[r²SCAN+rVV10] Fm-3m potassium chloride (100) on a P42/mnm cobalt(II) fluoride (110) substrate: work of separation = 0.403 J/m², shortest distance across = 2.83 Å, interface dipole = -0.608 eV
[r²SCAN+rVV10] P42/mnm tin dioxide (101) on an I-42d CuBS2(103) substrate: work of separation = 1.14 J/m², shortest distance across = 1.37 Å, interface dipole = -0.718 eV
[r²SCAN+rVV10] Pnma SrNbO3(100) on a P21/c Pt5Se4(001) substrate: work of separation = 1.70 J/m², shortest distance across = 2.53 Å, contact potential = -3.07 eV
[r²SCAN+rVV10] molybdenum(110)–dimolybdenum nitride (101) interface: work of separation = 4.67 J/m², work of adhesion (at most twice the metal's surface energy) = 4.67 J/m², contact angle = 67.3 degrees, spacing = 1.44 Å
[r²SCAN+rVV10] Fm-3m lithium chloride (100) on a Pnma lanthanum borate (101) substrate: work of separation = 0.520 J/m², shortest distance across = 1.88 Å, interface dipole = 0.821 eV
[r²SCAN+rVV10] P-3m1 Mg3Sb2(0001) on Fd-3m Ge(110), fit 2: work of separation = 1.10 J/m², shortest distance across = 2.58 Å, interface dipole = -1.23 eV
[r²SCAN+rVV10] tungsten(110)–TaN-terminated ε-TaN-type tantalum nitride (0001) interface: work of separation = 4.01 J/m², work of adhesion (at most twice the metal's surface energy) = 4.01 J/m², contact angle = 88.6 degrees, spacing = 1.89 Å
[r²SCAN+rVV10] Fm-3m lithium bromide (100) on a P3121 tellurium(10-10) substrate: work of separation = 0.193 J/m², shortest distance across = 3.36 Å, interface dipole = -0.0540 eV
[r²SCAN+rVV10] Fm-3m CsF(100) on Fm-3m BaF2(110): work of separation = 0.574 J/m², shortest distance across = 2.69 Å, interface dipole = -0.306 eV
[r²SCAN+rVV10] Fm-3m RbBr(100) on P21/m Zn3Mo2O9(10-2), fit 2: work of separation = 0.352 J/m², shortest distance across = 2.45 Å, interface dipole = -1.18 eV
[r²SCAN+rVV10] Fm-3m aluminum(100) on a P6/mmm tantalum diboride (10-11) substrate: work of separation = 2.40 J/m², shortest distance across = 2.16 Å, contact potential = -0.00972 eV
[r²SCAN+rVV10] F-43m gallium phosphide (110) on a Fd-3m lanthanum hafnate (110) substrate: work of separation = 0.896 J/m², shortest distance across = 1.91 Å, interface dipole = 1.67 eV